zeta phase FeZn₁₃ (+2% biaxial strain in the (001) plane) was studied in PBE (remark: doubtful), where its strain energy per atom equals 4.616 meV/atom.